{"formula": "BaCuMgF7", "sg": "P21/c", "xc": "DFT (r2SCAN)", "vibrational free energy (50 K) [meV/atom]": 52, "vibrational free energy (100 K) [meV/atom]": 50, "vibrational free energy (200 K) [meV/atom]": 39, "vibrational free energy (298 K) [meV/atom]": 18, "vibrational free energy (600 K) [meV/atom]": -82, "vibrational free energy (1000 K) [meV/atom]": -273}
{"formula": "Cd2OS", "sg": "Cmc21", "case": "at 300 K", "xc": "DFT (r2SCAN)", "frequency below which heat is carried (50%) [cm-1]": 41, "frequency below which heat is carried (90%) [cm-1]": 132}
{"formula": "Sr2Nb2O7", "sg": "Cmcm", "case": "holes", "xc": "r2SCAN + SOC", "highest power factor over relaxation time (300 K) [×10¹⁰ W/(m K² s)]": 12, "highest power factor over relaxation time (600 K) [×10¹⁰ W/(m K² s)]": 24, "highest power factor over relaxation time (900 K) [×10¹⁰ W/(m K² s)]": 32}
{"formula": "BaGa2Te4", "sg": "P4/nbm", "case": "at 300 K", "xc": "r2SCAN+rVV10", "cubic forces at classical thermal displacements percent of harmonic": 20, "four phonon percent of heat carrying phonons scattering": 8, "tunnelling percent of conductivity": 5}
{"formula": "Na4FeO3", "sg": "Cc", "xc": "r2SCAN+U and HSE06", "elastic constant (C46) [GPa]": 4.1}
{"formula": "SiC (silicon carbide)", "sg": "P3m1, no. 156", "xc": "DFT (r2SCAN)", "band gap's slope at 300 K (by vibrations at a fixed lattice) [meV/K]": -0.20, "band gap's zero point shift (by vibrations at a fixed lattice) [meV]": -194, "band gap's shift at 300 K (by vibrations at a fixed lattice) [meV]": -221}
{"formula": "BaSr(CO3)2", "sg": "C2/c, no. 15", "xc": "DFT (r2SCAN)", "highest polar longitudinal frequency [cm-1]": 1548}
{"formula": "zinc-blende GaP", "sg": "F-43m", "observed": "static permittivity 11.1 (cubic)", "xc": "DFT (r2SCAN)", "mean static permittivity": 11.4, "mean polar phonon [meV]": 49, "mean phonon [meV]": 31}
{"formula": "Ba7Ag(BO3)6", "sg": "P-1, no. 2", "xc": "DFT (r2SCAN)", "remark": "may be too low, without LO-TO splitting", "highest phonon frequency [cm-1]": 1338}
{"formula": "SeS", "sg": "C2", "xc": "r2SCAN+rVV10 and r2SCAN", "elastic constant (C44) [GPa]": 3.2, "elastic constant (C55) [GPa]": 14.7, "elastic constant (C66) [GPa]": 4.5, "elastic constant (C15) [GPa]": 1.7, "elastic constant (C25) [GPa]": -1.0, "elastic constant (C35) [GPa]": -0.8}
{"formula": "black dioptase (copper metasilicate)", "xc": "PBEsol+U", "remark": "without LO-TO splitting", "highest zone-center phonon [cm⁻¹]": 1027}
{"formula": "Ca6TiO8", "sg": "Fm-3m, no. 225", "xc": "DFT (r2SCAN)", "static dielectric constant": 15.3}
{"formula": "Be2Ge2As3P", "sg": "C2, no. 5", "case": "positive charge carriers (holes)", "xc": "HSE06 + SOC", "highest power factor over relaxation time (with a coefficient of at least 100 microvolt per K, 300 K) [×10¹⁰ W/(m K² s)]": 6.8, "highest power factor over relaxation time (with a coefficient of at least 100 microvolt per K, 600 K) [×10¹⁰ W/(m K² s)]": 28}
{"formula": "TiCl3 (titanium trichloride)", "sg": "C2/c, no. 15", "observed": "TiCl3 (phase not stated): formation enthalpy -172.3 kcal/mol (298 K, reduction equilibria)", "xc": "r2SCAN+U+rVV10", "formation energy [eV per atom]": -1.90}
{"formula": "SrMoF5", "sg": "C2/c, no. 15", "xc": "r2SCAN+U", "rms displacement along one axis at 0 K (Sr) [Å]": 0.041, "rms displacement along one axis at 0 K (Mo) [Å]": 0.036, "rms displacement along one axis at 0 K (F) [Å]": 0.075}
{"formula": "Bi3GaS6", "sg": "Cmc21, no. 36", "xc": "r2SCAN+rVV10 and r2SCAN", "elastic constant (C44) [GPa]": 18.7, "elastic constant (C55) [GPa]": 18.2, "elastic constant (C66) [GPa]": 15.3}
{"formula": "CoCrSbO6", "sg": "P42nm, no. 102", "case": "T = 600 K", "xc": "r2SCAN+U", "lattice thermal conductivity within one 100 nm grain (a) [W/(m K)]": 6.8, "lattice thermal conductivity within one 100 nm grain (b) [W/(m K)]": 6.8, "lattice thermal conductivity within one 100 nm grain (c) [W/(m K)]": 7.0}
{"formula": "HfGeS3", "sg": "Pnma, no. 62", "xc": "r2SCAN+rVV10", "rms displacement at 298 K (S, a) [Å]": 0.149, "rms displacement at 298 K (S, b) [Å]": 0.091, "rms displacement at 298 K (S, c) [Å]": 0.118}
{"formula": "Ba2TeO5", "sg": "C2, no. 5", "xc": "DFT (r2SCAN)", "largest longitudinal e [C/m²]": 0.42, "size of hydrostatic d [pC/N]": 11.1, "largest longitudinal g [mV m/N]": 400, "largest thickness coupling k2 [%]": 3.9, "largest shear thickness coupling k2 [%]": 13.1, "largest clamped film e31f [C/m²]": 0.65}
{"formula": "La4YN5", "sg": "I4, no. 79", "xc": "DFT (r2SCAN)", "electronic permittivity": 9.23, "refractive index": 3.04, "birefringence": 0.402, "reflectance below the gap": 0.255, "electronic polarisability [Å³ per formula unit]": 31.4, "highest polar longitudinal frequency [cm-1]": 506}
{"formula": "defect chalcopyrite HgAl2Se4", "case": "n-type carriers", "xc": "r2SCAN + SOC", "Seebeck coefficient at 600 K (doping 1e+18 per cm³) [μV/K]": -385, "Seebeck coefficient at 600 K (doping 1e+19 per cm³) [μV/K]": -198, "Seebeck coefficient at 600 K (doping 1e+20 per cm³) [μV/K]": -74}
{"formula": "famatinite-type Cu3SbSe4", "case": "positive charge carriers (holes)", "xc": "HSE06 + SOC", "Seebeck coefficient at 900 K (doping 1e+18 per cm³) [μV/K]": 16, "Seebeck coefficient at 900 K (doping 1e+19 per cm³) [μV/K]": 21, "Seebeck coefficient at 900 K (doping 1e+20 per cm³) [μV/K]": 61, "Seebeck coefficient at 900 K (doping 1e+21 per cm³) [μV/K]": 113}
{"formula": "Ba4Hf3TiO12", "sg": "Amm2, no. 38", "xc": "hybrid DFT (HSE06)", "electronic permittivity": 4.24, "refractive index": 2.06, "birefringence": 0.031, "reflectance below the gap": 0.120, "electronic polarisability [Å³ per formula unit]": 35.3}
{"formula": "pyroxene CaZnGe2O6", "xc": "DFT (r2SCAN)", "isochoric specific heat at 298 K [J/(g K)]": 0.540}